{"compound": "NaRhI₄", "space_group": "P2/c, no. 13", "method": "r2SCAN+rVV10", "net magnetization [μ_B/atom]": 0.00}
{"compound": "Ag₂TeS₃", "space_group": "Cc, no. 9", "method": "r²SCAN", "net magnetization [μ_B/atom]": 0.00}
{"compound": "UPt", "space_group": "Cmcm, no. 63", "method": "r²SCAN", "net magnetization [μ_B/atom]": 0.00, "measured": "saturation moment per atom = 0.113 μB (CrB type)"}
{"compound": "PbSe (lead monoselenide)", "space_group": "I4/mcm, no. 140", "method": "PBE", "net magnetization [μ_B/atom]": 0.00}
{"compound": "CsKAgSb", "space_group": "Pnma", "method": "r2SCAN+rVV10", "net magnetization [μ_B/atom]": 0.00}
{"compound": "KThF₄", "space_group": "Pm, no. 6", "method": "r²SCAN", "net magnetization [μ_B/atom]": 0.00}
{"compound": "SrGd2Se4", "space_group": "Fd-3m", "method": "r²SCAN", "net magnetization [μ_B/atom]": 0.00}
{"compound": "MnP2O6", "space_group": "I4122", "method": "PBE", "net magnetization [μ_B/atom]": 0.00}
{"compound": "LiFeMo₂O₈", "space_group": "P1̄, no. 2", "method": "r2SCAN+U", "net magnetization [μ_B/atom]": 0.00}
{"compound": "Cr₅O₉Cl₆", "space_group": "Pm, no. 6", "method": "r2SCAN+rVV10", "net magnetization [μ_B/atom]": 0.00}
{"compound": "LiNbSe₂", "space_group": "P31m, no. 157", "method": "r²SCAN", "net magnetization [μ_B/atom]": 0.00}
{"compound": "HgO", "space_group": "Ama2", "method": "rev-vdW-DF2", "net magnetization [μ_B/atom]": 0.00}
{"compound": "SrMg₂P₂", "space_group": "P3̄m1, no. 164", "method": "r2SCANh", "net magnetization [μ_B/atom]": 0.00}
{"compound": "Y₃Mg₃CuSi₂", "space_group": "P6̄2m, no. 189", "method": "r²SCAN", "net magnetization [μ_B/atom]": 0.00}
{"compound": "Ba₂YInSe₅", "space_group": "P1̄, no. 2", "method": "r2SCAN+rVV10", "net magnetization [μ_B/atom]": 0.00}
{"compound": "SrAgSeF", "space_group": "P4/nmm, no. 129", "method": "r2SCAN+rVV10", "net magnetization [μ_B/atom]": 0.00}
{"compound": "Cs₃CoI₅", "space_group": "P6₃, no. 173", "method": "PBE", "net magnetization [μ_B/atom]": 0.00}
{"compound": "RhVO₄ (rhodium orthovanadate)", "space_group": "I4₁md, no. 109", "method": "r²SCAN", "net magnetization [μ_B/atom]": 0.00}
{"compound": "KTaCl₆ (potassium hexachlorotantalate(V))", "space_group": "P4/n, no. 85", "method": "r2SCAN+rVV10", "net magnetization [μ_B/atom]": 0.00}
{"compound": "Li₃Fe₃GeAs₂", "space_group": "P6̄2m, no. 189", "method": "r²SCAN", "net magnetization [μ_B/atom]": 0.00}
{"compound": "MnNi6Ge6", "space_group": "P6/mmm", "method": "r²SCAN", "net magnetization [μ_B/atom]": 0.00}
{"compound": "Mn2VSbO6", "space_group": "R-3", "method": "r2SCAN+U", "remark": "the magnetic order is undecided", "net magnetization [μ_B/atom]": 0.00}
{"compound": "Ca2NiWO6", "space_group": "P21/c", "method": "r²SCAN", "net magnetization [μ_B/atom]": 0.00}
{"compound": "BaMg₂HgCd", "space_group": "I4mm, no. 107", "method": "r²SCAN", "net magnetization [μ_B/atom]": 0.00}